Computed values

According to r2SCAN, the ScInN2 (010) surface (C2/m, No. 12) (8.1 Å thick) has a mean nearest-neighbor separation of 2.169 Å, a film thickness (nucleus to nucleus) of 6.483 Å and a minimum interatomic distance of 2.041 Å.

According to PBE+D3(BJ), defect stannite ZnIn2Se4 has an electron effective mass of 0.10 m₀.

According to r2SCAN, the point defect Na(Hf) in HfMoN2 (P-6m2, No. 187) (1 out of 9) has an a-axis lattice constant of 2.944 Å, a unit-cell parameter c of 5.776 Å, an average distance from the impurity site to the 6 nearest atoms of 2.363 Å and a relative change in volume per atom of -0.592 %.

At the PBEsol level, MgPdPt2N3F3 (Pm, No. 6) (remark: doubtful: it includes the strain energy of another functional's geometry) shows an E_f of -0.5 eV per atom.

According to PBE+D3(BJ), the point defect Sb(Te) in Mo2SSe2Te (P3m1, No. 156) (1-in-4 doping, with +1.6% equibiaxial strain parallel to (0001)) has a calculated energy of the lowest unoccupied state relative to the highest occupied state of 0.000 eV.

According to AM05, a neutral In vacancy (next to 2 N and 2 P) in In3AlNP3 (Amm2) (32-atom cell, from the pure elements) (remark: doubtful: it includes the strain energy of another functional's geometry) has a ΔE_f of 4.1 eV.

According to HSE06@PBE, the Ge2Si5C (100) surface (I-4, No. 82) (13.2 Å thick) has an electron affinity of 4.3 eV.

According to PBEsol, the (100) surface of VNbO4 (I-4m2) (3.9 Å film) (remark: doubtful: it includes the strain energy of another functional's geometry) has a surface energy γ of 0.7 J/m².